Calculated properties

r²SCAN+rVV10 gives the reaction N-H* + MoO2Cl2 → N-MoO2Cl* + HCl at a full inhibitor layer of pinacolborane (bound by HBpin + H* → BC6H12O2* + H2; 1.7 per nm²), less one molecule per cell, on a-Si3N4 with an areal density of 4.3 per nm² for NH2 and 4.3 per nm² for NH (surface cell area 1.16 nm²) (remark: one patch of a glass that a learned potential made; the slab has a lower form) a Bader charge of the reacting N atom at the transition state of -1.66 e, a Bader charge of the reacting H atom at the transition state of 0.41 e, a Bader charge of the reacting Mo atom at the transition state of 2.49 e and a Bader charge of the reacting Cl atom at the transition state of -0.53 e.